Computed values

With r2SCAN+SOC, we obtain for HgMg3Te2Se2 [Amm2] (remark: doubtful: it includes the strain energy of another functional's geometry) an E_mix (ref. HgMg3Te4 and HgMg3Se4, both Amm2) of 16.50 meV atom⁻¹.